DFT results

a single Mo adatom on Pt(111) under 3% of biaxial compression; transition-state theory on RPBE with r²SCAN+rVV10's prefactor (remark: not checked against measurements; functionals disagree on its spin); single-path hopping rate in the most favorable direction at 25 °C: 1.4e+10 s⁻¹; single-path hopping rate in the most favorable direction at 100 °C: 4e+10 s⁻¹
a single Mo adatom on Cu(111) with Cr in a quarter of its top layer; transition-state theory on RPBE with PBEsol's prefactor (remark: not checked against measurements; the search for paths was incomplete; functionals disagree on its spin; the added element's arrangement is assumed); single-path hopping rate in the most favorable direction at 25 °C: 0.17 s⁻¹; single-path hopping rate in the most favorable direction at 100 °C: 72 s⁻¹; single-path hopping rate in the most favorable direction at 250 °C: 73000 s⁻¹; single-path hopping rate in the most favorable direction at 400 °C: 3.4e+06 s⁻¹
a single C adatom on Rh(100); transition-state theory on RPBE with r²SCAN+rVV10's prefactor (remark: the same calculation in r2SCAN+rVV10 missed its lab check on barriers); single-path hopping rate in the most favorable direction at 25 °C: 1.7e-10 s⁻¹; single-path hopping rate in the most favorable direction at 100 °C: 6e-06 s⁻¹; single-path hopping rate in the most favorable direction at 250 °C: 0.90 s⁻¹; single-path hopping rate in the most favorable direction at 400 °C: 660 s⁻¹
a single Ta adatom on bare α-Al2O3(0001); transition-state theory on rev-vdW-DF2 with r²SCAN+rVV10's prefactor (remark: the same calculation in r2SCAN+rVV10 missed its lab check on barriers; assumes that the spin changes freely along the path); single-path hopping rate in the most favorable direction at 25 °C: 1.6e-10 s⁻¹; single-path hopping rate in the most favorable direction at 100 °C: 5.5e-06 s⁻¹; single-path hopping rate in the most favorable direction at 250 °C: 0.79 s⁻¹; single-path hopping rate in the most favorable direction at 400 °C: 580 s⁻¹
single Ir adatom on clean ZrN(100); transition-state theory on RPBE (remark: the same calculation in r2SCAN+rVV10 missed its lab check on barriers; the program warned about an electronic state; the prefactor is assumed, and may be tenfold off); single-path hopping rate in the most favorable direction at 25 °C: 350 s⁻¹; single-path hopping rate in the most favorable direction at 100 °C: 51000 s⁻¹; single-path hopping rate in the most favorable direction at 250 °C: 1.6e+07 s⁻¹; single-path hopping rate in the most favorable direction at 400 °C: 4.1e+08 s⁻¹
isolated In atom on F–Si(111) with one F bonded to every outermost Si atom; transition-state theory on PBEsol with r²SCAN+rVV10's prefactor (remark: the same calculation in r2SCAN+rVV10 missed its lab check on barriers; an idealized termination; only a scale, as the barrier is under 3 kT); single-path hopping rate in the most favorable direction at 250 °C: 7.9e+10 s⁻¹; single-path hopping rate in the most favorable direction at 400 °C: 1.4e+11 s⁻¹